When an adlayer of CuCp on Al/Cu-terminated θ-CuAl2(101) (simulation cell of 1.41 nm² in the surface plane) is calculated with optB88-vdW//rev-vdW-DF2 (remark: not checked against measurements; at best metastable in rev-vdW-DF2), the mean formation energy per adsorbate (2.8 per nm², against Cu(s), CH4(g) and H2(g)) is 5.25 eV.